Task: estimate the hybrid DFT (HSE06) result for antifluorite SiSr₂ (biaxially strained by -1.6% in the (001) plane).
Answer: calculated smallest direct gap 0.651 eV

Q: What does r2SCAN0 give for Ge2SeTe (space group R3m) (+3% uniaxial strain along [1-100])?
A: The calculated smallest direct gap is 1.982 eV.